Calculated properties

Q: What does r²SCAN give for an O atom (bonded to 1 In, 1 Ga and 2 Zn; to 1 In, 1 Ga and 1 Zn without the defect; 3.34 Å from the defect) at an O vacancy (charge 0; the missing O was bonded to 2 In and 1 Ga; nearest metals In at 1.5 Å, Ga at 1.7 Å, In at 2.5 Å, Zn at 3.2 Å and In at 3.5 Å) in low-density non-crystalline InGaZnO4 (mass density 5.53 g/cm³) (remark: not checked against measurements; a learned potential made the glass; with the core hole its sign may differ)?
A: The ΔEB(O 1s, initial state) with respect to the pristine-film O average is -0.16 eV and the O 1s binding energy shift without final-state effects, relative to the same atom in the absence of the defect is 0.17 eV.